Relaxed structures from a DFT study of these cases:
- an O vacancy with added NH near the interface of amorphous HfO2 on amorphous SiO2
- an O vacancy near the interface of amorphous HfO2 on amorphous SiO2

They can include metastable forms and reference structures, such as a clean host or a free molecule. Learned potentials proposed many of the starting structures, and made any amorphous part.

A periodic cell (HHf40NO149Si35, charge +1, net moment 1 μB), relaxed in r2SCAN:
226
Lattice="11 0 0 0 11 0 0 0 24.3671" pbc="T T T"
O 7.015 3.674 0.035
Hf 8.013 7.35 0.131
Si 7.972 2.359 0.155
Hf 3.273 10.756 0.239
O 0.754 8.684 0.528
O 1.155 3.257 0.594
O 7.014 1.251 0.924
Hf 4.305 7.596 0.907
O 9.286 2.796 1.051
Hf 10.556 4.633 1.14
O 6.22 8.012 1.212
O 1.571 0.254 1.281
Hf 10.775 10.324 1.316
O 9.022 8.703 1.407
O 8.688 5.817 1.468
Hf 7.256 10.096 1.489
O 3.942 0.891 1.884
O 3.413 9.28 1.886
O 9.022 0.143 1.984
Hf 2.185 2.09 2.092
O 0.624 5.87 2.304
O 4.147 3.382 2.518
O 3.422 6.712 2.49
Hf 5.635 1.964 2.69
O 5.822 10.81 2.93
O 0.179 1.496 2.963
O 7.363 3.014 2.968
O 0.195 9.125 2.99
Hf 9.235 1.894 3.1
O 9.802 4.128 3.223
Hf 7.876 4.974 3.199
Hf 1.633 7.646 3.249
O 7.536 9.157 3.313
Hf 9.325 8.291 3.436
O 1.565 3.493 3.483
Hf 3.714 10.462 3.512
O 5.957 5.504 3.628
Hf 3.988 5.082 3.667
O 2.522 0.998 3.941
Hf 0.362 5.011 4.326
O 8.332 6.666 4.312
O 8.19 0.607 4.373
O 10.914 7.12 4.436
O 2.754 8.776 4.489
O 5.353 1.723 4.631
O 2.182 5.995 4.615
Hf 6.674 10.13 4.859
Hf 1.104 1.963 5.017
O 9.996 2.347 5.196
O 4.685 10.211 5.234
O 3.871 3.91 5.335
O 9.271 9.089 5.342
O 7.631 4.434 5.436
O 6.158 8.202 5.459
O 4.484 6.321 5.585
O 0.283 0.163 5.703
Hf 6.553 6.245 5.694
O 1.286 3.896 5.84
O 10.188 5.301 6.037
Hf 9.2 0.355 6.103
Hf 4.144 8.409 6.152
Hf 9.859 7.322 6.263
Hf 4.467 2.229 6.351
O 2.441 1.664 6.631
Hf 9.062 3.639 6.577
Hf 2.806 5.215 6.602
O 7.298 10.679 6.71
O 8.06 6.795 7.06
O 0.5 8.081 7.137
O 8.395 1.851 7.185
Hf 0.839 10.12 7.276
O 2.787 9.741 7.375
O 3.233 7.047 7.512
O 4.893 0.598 7.551
O 5.936 2.92 7.605
O 9.814 10.347 7.801
O 5.106 8.804 7.906
O 0.06 3.104 7.959
O 3.447 3.731 7.952
O 1.282 5.561 7.987
O 5.856 5.793 8.087
Hf 6.776 1.015 8.247
Hf 1.874 2.282 8.522
O 8.831 4.278 8.496
O 0.9 0.516 8.729
Hf 1.702 7.457 8.799
Hf 7.816 6.07 8.971
Hf 4.041 10.375 8.972
Hf 10.86 4.683 9.207
O 9.844 6.563 9.171
Hf 5.133 4.042 9.266
Hf 4.918 7.401 9.325
O 3.359 1.32 9.536
O 0.457 8.982 9.603
O 6.111 10.496 9.605
O 8.453 1.15 9.673
O 3.204 8.527 9.685
O 6.953 7.653 9.782
Hf 10.113 10.852 9.774
O 3.834 5.817 9.961
O 5.99 2.245 10.072
O 6.898 4.664 10.207
O 1.42 3.582 10.268
O 1.095 6.282 10.457
Hf 8.004 2.947 10.59
O 9.095 9.3 10.682
O 9.871 3.764 10.881
Hf 10.428 7.688 10.865
Hf 7.074 9.386 10.978
O 4.009 3.679 11.061
O 10.842 0.966 11.192
O 5.138 8.362 11.287
O 3.925 10.623 11.293
Hf 4.217 1.702 11.436
Hf 2.634 5.126 11.491
O 8.934 6.6 11.742
Hf 0.304 2.702 11.879
Si 4.191 9.322 12.214
O 7.358 10.878 12.212
O 2.398 1.92 12.397
O 7.9 2.439 12.447
O 0.382 7.723 12.567
O 5.475 1.588 12.936
O 7.261 8.155 12.904
O 1.07 4.417 12.983
O 2.901 8.736 12.987
Si 7.04 1.201 13.072
O 3.525 5.977 13.062
Si 8.365 6.953 13.191
O 5.226 9.72 13.438
O 1.542 10.801 13.713
Si 1.773 1.375 13.828
O 0.34 2.102 13.818
O 7.666 5.738 13.986
Si 0.038 7.484 14.119
Si 6.242 8.67 14.106
O 9.425 7.639 14.209
Si 2.101 9.408 14.245
O 9.673 4.171 14.352
Si 4.372 6.079 14.43
Si 0.287 4.503 14.469
O 5.435 7.339 14.515
O 7.496 0.935 14.608
O 5.066 4.619 14.627
O 0.458 6.084 14.766
O 0.885 8.597 14.909
O 2.804 1.727 14.999
Si 8.374 4.793 15.112
O 7.187 9.371 15.222
O 3.141 9.64 15.447
O 7.245 3.787 15.722
Si 7.825 10.822 15.704
O 3.577 6.338 15.846
O 0.756 3.833 15.869
Si 5.632 3.843 15.94
O 9.394 10.863 16.137
O 5.021 2.359 16.167
Si 3.501 1.885 16.444
O 8.908 5.688 16.356
H 5.338 8.719 16.757
O 0.485 1.334 16.857
Si 3.395 9.945 16.991
O 7.103 0.16 17.114
Si 1.013 2.874 17.138
O 5.066 4.66 17.244
N 5.029 9.567 17.221
O 3.378 0.516 17.294
O 2.624 2.919 17.323
Si 4.283 6.081 17.291
Si 10.153 0.561 17.404
O 5.521 7.103 17.597
Si 9.012 5.689 17.962
O 2.518 9.021 17.969
Si 6.306 10.224 18.137
O 9.282 1.694 18.189
O 3.194 6.43 18.434
O 0.311 3.321 18.534
O 8.868 4.198 18.526
O 10.34 6.463 18.45
O 7.083 8.896 18.638
O 10.453 10.458 18.556
O 7.799 6.427 18.667
Si 6.561 7.372 18.821
Si 9.788 2.995 19.019
Si 2.67 7.84 19.081
O 5.918 0.109 19.412
O 1.259 7.602 19.75
Si 10.721 7.177 19.852
Si 9.899 10.137 20.056
O 3.701 8.379 20.223
O 9.88 8.527 20.186
O 5.914 7.048 20.255
O 8.404 10.705 20.31
Si 6.983 0.417 20.599
O 9.625 2.824 20.633
O 7.164 2.005 20.72
O 10.492 6.128 21.074
O 10.867 10.861 21.146
Si 4.69 7.528 21.196
Si 8.293 2.794 21.57
O 3.833 6.281 21.753
O 7.727 4.263 21.926
O 6.316 10.875 21.953
O 5.355 8.45 22.364
Si 0.381 0.31 22.609
O 0.933 1.855 22.605
Si 10.64 6.57 22.634
O 1.006 7.506 22.586
O 5.149 4.223 22.659
O 2.536 4.1 22.809
Si 3.821 5.122 22.907
O 1.694 10.276 22.943
O 8.489 2.016 23.002
Si 6.108 9.723 23.032
Si 6.655 4.607 23.106
O 9.389 7.436 23.116
Si 1.909 2.786 23.531
O 6.779 6.138 23.525
Si 1.563 8.669 23.523
O 10.757 5.337 23.69
O 7.486 9.354 23.804
O 10.389 10.992 23.814
O 3.152 8.614 23.861
O 3.043 1.784 24.119
O 3.909 5.897 24.317
O 5.235 10.31 24.282

A periodic cell (HHf40NO149Si35, charge +3, net moment 1 μB), relaxed in r2SCAN:
226
Lattice="11 0 0 0 11 0 0 0 24.3671" pbc="T T T"
O 7.01 3.673 0.07
Hf 7.996 7.351 0.127
Si 7.966 2.355 0.162
Hf 3.24 10.748 0.247
O 0.744 8.675 0.529
O 1.146 3.273 0.634
O 7.003 1.242 0.935
Hf 4.295 7.608 0.906
O 9.28 2.788 1.064
Hf 10.534 4.637 1.127
O 6.209 8.019 1.237
O 1.543 0.261 1.298
Hf 10.755 10.305 1.301
O 9.006 8.7 1.418
O 8.678 5.808 1.46
Hf 7.236 10.078 1.492
O 3.928 0.88 1.895
O 3.361 9.274 1.912
O 9.015 0.133 2.009
Hf 2.183 2.088 2.094
O 0.606 5.869 2.318
O 4.132 3.383 2.501
O 3.404 6.717 2.493
Hf 5.627 1.967 2.641
O 5.803 10.8 2.948
O 0.177 1.532 2.998
O 7.353 3.009 2.973
O 0.188 9.134 3.001
Hf 9.214 1.887 3.099
O 9.786 4.126 3.235
Hf 7.86 4.973 3.173
Hf 1.636 7.672 3.253
O 7.519 9.156 3.327
Hf 9.314 8.305 3.443
Hf 3.718 10.463 3.523
O 1.598 3.509 3.568
Hf 3.974 5.089 3.635
O 5.943 5.505 3.621
O 2.506 0.978 3.939
Hf 0.335 5.038 4.297
O 8.319 6.662 4.303
O 8.165 0.603 4.398
O 10.906 7.138 4.442
O 2.773 8.771 4.517
O 5.34 1.735 4.593
O 2.174 5.99 4.637
Hf 6.664 10.142 4.862
Hf 1.058 1.9 4.995
O 9.968 2.316 5.202
O 3.883 3.932 5.331
O 4.668 10.262 5.298
O 7.598 4.428 5.449
O 9.235 9.096 5.367
O 6.14 8.225 5.476
O 4.482 6.344 5.582
O 0.266 0.131 5.732
Hf 6.556 6.254 5.672
O 1.284 3.863 5.828
O 10.188 5.292 6.019
Hf 9.187 0.347 6.118
Hf 4.145 8.421 6.164
Hf 4.445 2.253 6.27
Hf 9.856 7.321 6.26
Hf 9.05 3.638 6.549
O 2.461 1.647 6.59
Hf 2.849 5.257 6.598
O 7.239 10.708 6.747
O 8.057 6.792 7.05
O 0.495 8.086 7.129
O 8.411 1.851 7.22
Hf 0.818 10.114 7.33
O 2.76 9.697 7.449
O 4.848 0.555 7.572
O 5.892 2.822 7.616
O 3.285 7.042 7.552
O 0.141 3.139 7.825
O 9.799 10.367 7.834
O 3.457 3.738 7.93
O 1.292 5.579 7.936
O 5.107 8.818 7.946
O 5.872 5.764 8.078
Hf 6.828 1.02 8.308
Hf 1.906 2.281 8.477
O 8.876 4.27 8.475
O 0.91 0.548 8.773
Hf 1.701 7.456 8.779
Hf 7.84 6.058 8.955
Hf 4.027 10.258 9.056
Hf 10.886 4.679 9.171
O 9.869 6.554 9.152
Hf 5.139 4.027 9.275
Hf 4.943 7.348 9.325
O 3.496 1.284 9.412
O 0.47 8.992 9.588
O 6.121 10.5 9.633
O 8.467 1.159 9.7
O 3.205 8.454 9.739
O 6.972 7.631 9.78
Hf 10.119 10.844 9.818
O 3.886 5.762 9.959
O 6.024 2.24 10.091
O 1.436 3.529 10.204
O 6.92 4.651 10.192
O 1.111 6.251 10.424
Hf 8.032 2.96 10.628
O 9.109 9.277 10.684
O 9.915 3.742 10.849
Hf 10.446 7.673 10.864
O 4.006 3.632 11.043
Hf 7.093 9.367 10.991
O 10.826 0.921 11.261
O 5.154 8.359 11.27
O 3.891 10.599 11.276
Hf 4.274 1.674 11.423
Hf 2.646 5.105 11.486
O 8.967 6.585 11.747
Hf 0.346 2.673 11.858
Si 4.196 9.301 12.208
O 7.396 10.872 12.212
O 2.436 1.875 12.365
O 7.906 2.444 12.475
O 0.413 7.733 12.548
O 5.489 1.562 12.93
O 1.12 4.396 12.93
O 7.292 8.143 12.902
O 3.552 5.985 13.008
O 2.921 8.723 13.001
Si 7.061 1.187 13.08
Si 8.405 6.944 13.2
O 5.253 9.716 13.404
Si 1.827 1.375 13.827
O 0.402 2.122 13.809
O 1.579 10.801 13.752
O 7.707 5.742 14.009
Si 0.073 7.47 14.103
Si 6.258 8.655 14.082
O 9.461 7.651 14.204
O 9.697 4.126 14.255
Si 2.126 9.396 14.26
Si 0.309 4.462 14.423
Si 4.365 6.09 14.397
O 5.437 7.341 14.5
O 7.478 0.925 14.623
O 5.064 4.638 14.611
O 0.482 6.048 14.695
O 0.922 8.568 14.914
O 2.858 1.752 14.991
Si 8.432 4.747 15.084
O 7.151 9.366 15.24
O 3.182 9.62 15.46
O 7.253 3.813 15.722
Si 7.807 10.819 15.722
O 0.771 3.823 15.836
O 3.51 6.369 15.772
Si 5.644 3.921 15.952
O 5.023 2.45 16.236
O 9.362 10.873 16.174
O 9.099 5.535 16.328
Si 3.513 1.932 16.456
H 5.475 9.086 16.477
O 0.464 1.347 16.88
Si 3.355 9.958 17.004
O 7.044 0.149 17.12
Si 0.987 2.895 17.136
O 5.09 4.825 17.211
Si 4.167 6.162 17.244
N 5.043 9.599 17.24
O 3.43 0.529 17.274
O 2.597 2.919 17.343
Si 10.119 0.601 17.431
O 5.257 7.335 17.639
Si 8.946 5.693 17.921
O 2.518 9.047 17.997
O 9.24 1.759 18.173
O 7.554 6.392 18.239
Si 6.335 10.247 18.226
O 3.027 6.404 18.364
O 0.255 3.389 18.501
O 10.155 6.589 18.485
O 10.399 10.504 18.592
O 8.805 4.277 18.658
O 7.058 8.89 18.691
Si 6.458 7.379 18.755
Si 9.749 3.046 19.034
Si 2.606 7.818 19.077
O 5.888 0.132 19.467
O 1.18 7.653 19.733
Si 10.64 7.235 19.878
Si 9.859 10.188 20.097
O 5.93 6.99 20.224
O 3.692 8.302 20.19
O 9.825 8.585 20.265
O 8.36 10.757 20.338
O 9.616 2.818 20.646
Si 6.947 0.468 20.66
O 7.126 2.054 20.756
O 10.452 6.152 21.075
Si 4.704 7.488 21.172
O 10.843 10.913 21.165
Si 8.29 2.817 21.588
O 3.853 6.256 21.762
O 7.741 4.286 21.971
O 6.282 10.921 22.011
O 5.358 8.456 22.313
Si 0.362 0.332 22.627
O 0.918 1.873 22.645
Si 10.632 6.569 22.634
O 1.001 7.501 22.582
O 5.146 4.201 22.698
O 2.529 4.107 22.841
Si 3.824 5.114 22.928
O 8.481 2.018 23.013
Si 6.08 9.718 23.036
O 1.672 10.285 22.959
Si 6.647 4.605 23.136
O 9.391 7.435 23.144
Si 1.549 8.666 23.519
Si 1.897 2.802 23.561
O 6.749 6.14 23.551
O 10.755 5.328 23.683
O 7.462 9.347 23.808
O 10.362 10.998 23.824
O 3.139 8.619 23.862
O 3.02 1.796 24.172
O 3.909 5.906 24.333
O 5.204 10.267 24.306

A periodic cell (HHf40NO149Si35, charge +4), relaxed in r2SCAN:
226
Lattice="11 0 0 0 11 0 0 0 24.3671" pbc="T T T"
Si 7.922 2.337 0.15
O 6.978 3.671 0.071
Hf 7.961 7.344 0.113
Hf 3.192 10.745 0.248
O 0.675 8.65 0.485
O 1.13 3.257 0.66
O 6.958 1.221 0.912
Hf 4.243 7.59 0.949
O 9.255 2.771 1.026
Hf 10.503 4.622 1.11
O 1.494 0.245 1.293
O 6.168 8.001 1.25
Hf 10.718 10.27 1.292
O 8.655 5.762 1.368
O 8.96 8.672 1.43
Hf 7.214 10.07 1.502
O 3.868 0.851 1.903
O 3.289 9.229 1.927
O 8.992 0.13 1.993
Hf 2.126 2.066 2.138
O 0.558 5.832 2.365
O 4.065 3.327 2.522
O 3.339 6.673 2.53
Hf 5.588 1.929 2.642
O 7.318 2.966 2.922
O 5.761 10.791 2.922
O 0.168 1.517 3.013
O 0.172 9.092 2.987
Hf 9.215 1.882 3.086
Hf 7.786 4.934 3.053
O 9.731 4.115 3.193
Hf 1.604 7.646 3.306
O 7.533 9.223 3.363
O 5.878 5.479 3.521
Hf 9.287 8.293 3.465
Hf 3.666 10.424 3.521
O 1.57 3.473 3.684
Hf 3.923 5.027 3.652
O 2.481 0.947 3.961
O 8.231 6.645 4.153
Hf 0.279 4.989 4.298
O 8.193 0.628 4.407
O 10.887 7.114 4.481
O 5.407 1.694 4.62
O 2.742 8.734 4.553
O 2.127 5.898 4.724
Hf 6.626 10.228 4.859
Hf 1.081 1.89 5.047
O 9.983 2.384 5.183
O 7.511 4.426 5.331
O 4.625 10.256 5.271
O 3.864 3.9 5.367
O 6.146 8.275 5.434
O 9.265 9.041 5.398
Hf 6.587 6.31 5.535
O 4.507 6.348 5.555
O 0.26 0.129 5.737
O 10.12 5.284 5.975
Hf 9.191 0.333 6.139
O 1.172 3.773 6.184
Hf 4.184 8.435 6.164
Hf 4.543 2.22 6.325
Hf 9.921 7.342 6.325
Hf 8.93 3.663 6.445
O 2.515 1.603 6.62
Hf 2.914 5.281 6.618
O 7.291 10.719 6.724
O 8.057 6.757 6.985
O 0.554 8.175 7.135
O 8.485 1.861 7.242
O 0.389 3.342 7.371
Hf 0.837 10.201 7.375
O 2.765 9.7 7.529
O 4.931 0.632 7.6
O 6.01 2.933 7.608
O 3.377 7.046 7.578
O 1.301 5.699 7.859
O 5.163 8.831 7.921
O 9.813 10.346 7.868
O 3.516 3.754 7.973
O 5.898 5.779 8.146
Hf 6.83 1.043 8.275
O 9.025 4.317 8.383
Hf 2.083 2.257 8.52
O 0.776 0.739 8.747
Hf 1.795 7.583 8.75
Hf 7.865 6.062 8.914
Hf 4.157 10.347 9.011
Hf 10.945 4.815 9.069
O 9.912 6.645 9.071
Hf 5.194 4.066 9.289
Hf 5.002 7.39 9.328
O 3.4 1.282 9.564
O 0.543 9.078 9.614
O 6.231 10.494 9.595
O 8.495 1.179 9.73
O 7.045 7.651 9.759
O 3.295 8.511 9.764
Hf 10.13 10.906 9.853
O 3.949 5.799 9.973
O 6.015 2.257 10.127
O 1.394 3.538 10.064
O 7.021 4.636 10.172
O 1.142 6.277 10.322
Hf 8.066 2.942 10.673
O 9.177 9.308 10.735
O 9.949 3.752 10.794
Hf 10.511 7.702 10.835
Hf 7.155 9.377 10.971
O 3.96 3.67 11.075
O 5.233 8.355 11.308
O 4.09 10.645 11.264
O 10.826 0.935 11.371
Hf 4.301 1.719 11.469
Hf 2.672 5.202 11.476
O 9.009 6.586 11.646
Hf 0.413 2.725 11.754
Si 4.261 9.337 12.194
O 7.358 10.866 12.244
O 2.452 1.8 12.416
O 7.924 2.434 12.519
O 0.529 7.535 12.493
O 1.2 4.395 12.821
O 7.376 8.124 12.897
O 2.883 8.912 12.918
O 5.495 1.602 13.008
O 3.582 6.129 12.973
Si 7.054 1.189 13.112
Si 8.477 6.893 13.121
O 5.267 9.663 13.464
Si 1.862 1.42 13.9
O 0.528 2.374 13.893
O 7.77 5.669 13.892
O 1.438 10.872 13.962
Si 0.183 7.27 14.051
O 9.571 7.52 14.13
Si 6.327 8.617 14.053
Si 2.084 9.428 14.239
O 9.728 4.024 14.351
Si 0.39 4.204 14.426
Si 4.374 6.159 14.358
O 5.541 7.298 14.544
O 4.967 4.676 14.634
O 7.477 0.911 14.656
O 0.555 5.846 14.664
O 0.987 8.432 14.837
O 2.939 1.725 15.058
Si 8.468 4.758 15.057
O 7.17 9.316 15.258
O 3.185 9.572 15.435
O 7.231 3.917 15.735
O 3.468 6.544 15.704
Si 7.775 10.79 15.736
O 0.884 3.768 15.946
Si 5.64 4.048 15.972
O 9.3 10.821 16.242
O 9.067 5.633 16.285
O 5.039 2.61 16.37
H 5.642 9.116 16.358
Si 3.619 1.87 16.518
O 0.441 1.259 16.909
Si 3.447 9.863 16.96
O 6.886 0.068 17.082
O 3.861 0.385 17.186
Si 1.015 2.781 17.211
O 5.122 5.1 17.181
Si 4.066 6.301 17.162
N 5.12 9.112 17.249
Si 10.08 0.56 17.472
O 2.613 2.656 17.499
O 5.212 7.697 17.639
Si 8.887 5.709 17.873
O 2.543 9.12 18.025
O 9.194 1.741 18.164
O 7.411 6.323 18.166
Si 6.33 10.167 18.251
O 3.048 6.524 18.36
O 9.991 6.682 18.505
O 0.255 3.298 18.553
O 8.819 4.281 18.582
O 10.335 10.471 18.64
O 7.167 8.875 18.74
Si 6.528 7.406 18.841
Si 9.716 3.029 19.024
Si 2.541 7.901 19.118
O 5.817 0.013 19.482
O 1.088 7.684 19.66
Si 10.555 7.259 19.899
O 5.819 6.99 20.19
Si 9.798 10.196 20.152
O 3.609 8.332 20.254
O 9.76 8.595 20.351
O 8.291 10.758 20.365
O 9.519 2.82 20.624
Si 6.867 0.447 20.68
O 7.03 2.035 20.721
O 10.427 6.14 21.061
Si 4.625 7.493 21.216
O 10.792 10.942 21.181
Si 8.194 2.803 21.566
O 3.801 6.241 21.773
O 7.654 4.274 21.944
O 6.198 10.923 22.032
O 5.343 8.448 22.305
O 0.976 7.508 22.534
Si 0.322 0.337 22.648
Si 10.62 6.557 22.629
O 0.865 1.879 22.666
O 5.091 4.19 22.715
O 2.481 4.099 22.854
O 8.394 2 22.983
Si 3.772 5.099 22.954
O 1.633 10.282 22.952
Si 6.595 4.6 23.142
O 9.361 7.4 23.134
Si 6.035 9.714 23.063
O 6.7 6.141 23.532
Si 1.516 8.658 23.501
Si 1.866 2.786 23.579
O 10.778 5.32 23.671
O 7.428 9.341 23.803
O 10.312 10.99 23.828
O 3.102 8.601 23.863
O 2.996 1.767 24.143
O 3.86 5.9 24.348
O 5.156 10.238 24.33

A periodic cell (HHf40NO149Si35, charge +1, net moment 1 μB), relaxed in r2SCAN:
226
Lattice="11 0 0 0 11 0 0 0 24.3671" pbc="T T T"
O 7.047 3.688 0.065
Hf 8.025 7.358 0.142
Si 7.997 2.365 0.169
Hf 3.285 10.757 0.243
O 0.765 8.679 0.512
O 1.175 3.264 0.58
O 7.032 1.251 0.919
Hf 4.319 7.6 0.913
O 9.316 2.796 1.057
Hf 10.592 4.638 1.147
O 6.235 8.026 1.219
O 1.576 0.256 1.28
Hf 10.789 10.313 1.306
O 9.035 8.705 1.41
O 8.709 5.815 1.45
Hf 7.276 10.101 1.492
O 3.958 0.887 1.877
O 3.422 9.281 1.881
O 9.048 0.15 1.979
Hf 2.204 2.103 2.087
O 0.638 5.895 2.298
O 4.181 3.373 2.5
O 3.437 6.714 2.491
Hf 5.657 1.956 2.684
O 5.835 10.805 2.92
O 0.209 1.524 2.978
O 7.387 3.004 2.958
O 0.208 9.118 2.984
Hf 9.267 1.9 3.1
O 9.822 4.14 3.219
Hf 7.89 4.964 3.168
Hf 1.641 7.636 3.247
O 7.564 9.172 3.319
O 1.611 3.537 3.422
Hf 9.344 8.288 3.446
Hf 3.717 10.467 3.51
O 5.965 5.492 3.591
Hf 3.986 5.063 3.653
O 2.558 1.026 3.943
Hf 0.389 5.004 4.343
O 8.325 6.662 4.286
O 8.212 0.609 4.368
O 10.92 7.112 4.451
O 2.756 8.783 4.486
O 5.392 1.706 4.63
O 2.196 6.006 4.615
Hf 6.681 10.145 4.853
Hf 1.133 2.015 5.005
O 10.003 2.364 5.197
O 4.691 10.208 5.223
O 3.904 3.901 5.326
O 9.298 9.078 5.349
O 7.628 4.423 5.417
O 6.168 8.211 5.434
O 4.506 6.313 5.568
Hf 6.567 6.254 5.63
O 0.302 0.193 5.683
O 1.29 3.899 5.837
O 10.178 5.303 6.047
Hf 9.224 0.368 6.091
Hf 4.151 8.392 6.128
Hf 4.485 2.222 6.336
Hf 9.864 7.311 6.284
O 2.461 1.661 6.628
Hf 9.053 3.648 6.564
Hf 2.788 5.181 6.583
O 7.323 10.672 6.704
O 8.041 6.773 7.048
O 0.518 8.073 7.141
O 8.406 1.849 7.181
Hf 0.869 10.115 7.222
O 2.814 9.737 7.335
O 4.915 0.586 7.53
O 3.228 7.033 7.49
O 5.95 2.911 7.604
O 9.848 10.341 7.778
O 5.115 8.786 7.889
O 3.455 3.719 7.953
O 1.286 5.535 8
O 0.058 3.046 8.052
O 5.838 5.777 8.127
Hf 6.795 1.001 8.231
Hf 1.882 2.268 8.509
O 8.828 4.255 8.508
O 0.958 0.463 8.713
Hf 1.71 7.43 8.792
Hf 4.041 10.371 8.935
Hf 7.805 6.048 8.962
O 9.839 6.552 9.129
Hf 5.142 4.035 9.247
Hf 10.869 4.65 9.218
Hf 4.916 7.396 9.309
O 3.385 1.31 9.522
O 0.453 8.956 9.612
O 6.114 10.482 9.587
O 8.465 1.119 9.668
O 3.205 8.534 9.666
Hf 10.15 10.828 9.742
O 6.948 7.642 9.776
O 3.8 5.83 9.956
O 6.003 2.226 10.07
O 6.907 4.64 10.212
O 1.441 3.579 10.311
O 1.081 6.259 10.454
Hf 8.033 2.931 10.566
O 9.096 9.303 10.671
Hf 10.397 7.663 10.812
O 9.888 3.744 10.912
Hf 7.079 9.379 10.949
O 4.034 3.684 11.052
O 10.875 0.949 11.161
O 5.138 8.36 11.292
O 3.95 10.63 11.294
Hf 4.272 1.704 11.392
Hf 2.632 5.108 11.458
O 8.879 6.589 11.695
Hf 0.321 2.663 11.906
Si 4.192 9.325 12.198
O 7.285 10.833 12.248
O 2.427 1.9 12.344
O 7.915 2.397 12.422
O 0.352 7.665 12.517
O 7.222 8.14 12.898
O 2.827 8.751 12.895
O 5.469 1.601 12.953
O 1.095 4.382 13.049
O 3.546 5.991 13.046
Si 7.028 1.195 13.072
Si 8.316 6.926 13.146
O 5.135 9.666 13.514
Si 1.926 1.497 13.85
O 0.392 1.937 13.805
O 7.673 5.686 13.958
Si 10.981 7.513 14.059
Si 6.246 8.674 14.135
O 2.127 10.931 14.135
O 9.377 7.606 14.171
Si 2.114 9.368 14.2
O 9.73 4.175 14.354
Si 4.409 6.074 14.389
Si 0.328 4.577 14.511
O 5.487 7.299 14.536
O 7.495 0.971 14.612
O 5.035 4.612 14.671
O 0.734 8.777 14.74
O 0.5 6.174 14.78
O 2.885 2.248 14.896
Si 8.412 4.784 15.1
O 7.237 9.401 15.183
O 3.115 8.978 15.531
H 3.232 7.952 15.665
Si 7.835 10.849 15.699
O 7.254 3.833 15.763
O 3.544 6.46 15.796
O 0.809 3.893 15.905
Si 5.648 3.895 15.995
O 9.408 10.902 16.124
O 5.048 2.417 16.302
O 9.017 5.651 16.325
Si 3.499 1.962 16.354
O 3.237 0.398 16.715
O 0.46 1.384 16.859
Si 3.452 9.849 16.978
O 7.145 0.203 17.119
Si 1.013 2.899 17.168
O 5.064 4.812 17.235
N 5.082 9.702 17.158
Si 4.213 6.183 17.296
Si 10.126 0.616 17.403
O 2.619 2.808 17.417
O 5.274 7.352 17.659
Si 8.94 5.732 17.93
O 2.54 9.06 18.021
Si 6.319 10.28 18.132
O 9.265 1.772 18.171
O 7.573 6.418 18.344
O 3.038 6.425 18.379
O 0.29 3.389 18.537
O 10.183 6.592 18.48
O 8.838 4.283 18.602
O 10.422 10.514 18.561
O 7.06 8.945 18.679
Si 6.469 7.447 18.769
Si 9.768 3.057 19.031
Si 2.622 7.84 19.112
O 5.939 0.187 19.404
O 1.186 7.665 19.736
Si 10.647 7.244 19.881
Si 9.886 10.203 20.071
O 5.935 7.044 20.233
O 3.685 8.322 20.236
O 9.829 8.598 20.235
O 8.408 10.796 20.326
Si 6.973 0.478 20.613
O 9.624 2.847 20.639
O 7.144 2.065 20.758
O 10.462 6.164 21.076
O 10.89 10.902 21.137
Si 4.718 7.507 21.2
Si 8.303 2.826 21.593
O 3.878 6.252 21.755
O 6.31 10.892 21.95
O 7.76 4.3 21.962
O 5.378 8.456 22.342
Si 0.401 0.319 22.609
O 0.952 1.861 22.599
Si 10.65 6.578 22.644
O 1.021 7.508 22.57
O 5.177 4.205 22.692
O 2.561 4.096 22.8
Si 3.848 5.108 22.923
O 1.709 10.275 22.932
O 8.507 2.032 23.011
Si 6.12 9.732 23.026
Si 6.675 4.619 23.139
O 9.405 7.445 23.134
Si 1.93 2.787 23.526
O 6.769 6.154 23.545
Si 1.582 8.667 23.513
O 10.782 5.339 23.686
O 7.498 9.362 23.798
O 10.402 10.991 23.805
O 3.168 8.607 23.853
O 3.06 1.782 24.113
O 3.918 5.896 24.324
O 5.242 10.307 24.273
